Simulation summary

| Compound | Case | Method | Remark | Result |
|---|---|---|---|---|
| in-plane O diffusion along the coincidence interface between Ir(111) and Si-terminated 3C-SiC(111) | lattices matched 4:3 by surface cells, in-plane rotation 30°, SiC lattice strained to fit by 1.9% and 1.9% | RPBE | the same calculation in r2SCAN missed its lab check; an idealized interface | activation energy for migration of interstitial O along [1̄01] 1.82 eV; activation energy for migration of interstitial O along [12̄1] 1.82 eV |
| O diffusion along the Σ9 (114)[11̄0] symmetric tilt grain boundary in bcc Nb | - | r2SCAN | this method missed its lab check | activation energy for migration of interstitial O along [11̄0] 1.08 eV; activation energy for migration of interstitial O along [221̄] 1.17 eV |